MgMnGe (P4/nmm, tetragonal), double counting: fixed, kelvin: 1000
functional: r2SCAN+DMFT at 1000 K with a fixed double counting
magnetic-ion character at the poorer band edge in DMFT, set to 0 if gapless or if a wide band determines the gap: 0.00 %

Co14Al (P42/mnm, tetragonal), double counting: fixed, kelvin: 600
functional: r2SCAN+DMFT at 600 K with a fixed double counting
magnetic-ion character at the poorer band edge in DMFT, set to 0 if gapless or if a wide band determines the gap: 0.00 %